At the GGA-PBEsol level, InGaSb2O8 in P-1 shows an incompressibility of 181 GPa.

At the GGA-PBEsol level, LiNbRhTl in F-43m shows an incompressibility of 151 GPa.

At the SevenNet-0+D3(BJ) (machine-learned potential) level, BiSSbSe2 in #8 shows an incompressibility of 41 GPa.

According to GGA-PBEsol, As6Ga7P in #119 has an incompressibility of 71 GPa.

At the GGA-PBEsol level, ordered Na1.5Li0.5Te in #115 shows an incompressibility of 22 GPa.

At the PET-OMAD-S (machine-learned potential) level, NbV2S3 in R32 shows an incompressibility of 172 GPa.

According to GGA-PBEsol, AsC2SbZr4 in #187 has an incompressibility of 157 GPa.

According to MACE-MPA-0+D3(BJ) (machine-learned potential), ordered Na0.75Li1.25S in #6 has an incompressibility of 35 GPa.

At the vdW-DF-cx level, H2PdSr in #166 shows an incompressibility of 41 GPa.

At the PET-MAD-S 1.6 (machine-learned potential) level, BaCaCu2Zn2 in P-3m1 shows an incompressibility of 45 GPa.

According to GGA-PBEsol, La3S2Se in #164 has an incompressibility of 85 GPa.

At the MACE-MPA-0 (machine-learned potential) level, Cd2K2S4Sr in #12 shows an incompressibility of 22 GPa.

At the GGA-PBEsol level, CaCoH6Na in #216 shows an incompressibility of 47 GPa.

At the DFT-LDA level, ordered ZnSe0.25Te0.75 in #160 shows an incompressibility of 58 GPa.

At the GGA-PBEsol level, GaGeKSe4 in #82 shows an incompressibility of 18 GPa.

At the PET-OMAD-S (machine-learned potential) level, ordered Ta0.625Nb0.375 in #123 shows an incompressibility of 164 GPa.